crystal; space group; case; method; remark; WF [eV]
BaYPt₂; No. 123; (110) surface plane, film thickness 10.1 Å; r2SCAN meta-GGA; -; 2.5
BaScAu; No. 129; (100) surface plane, film thickness 7.2 Å; rev-vdW-DF2; -; 2.7
NbRh; No. 123; (101) surface plane, film thickness 4.6 Å; DFT (PBEsol); doubtful: the cells may differ in a second way, such as a distortion that only some of them made, so their differences needn't come from the stated change; 4.7
Nb8Mn; I4/mmm; (100) surface, 19.3 Å film; r2SCAN+rVV10; -; 3.9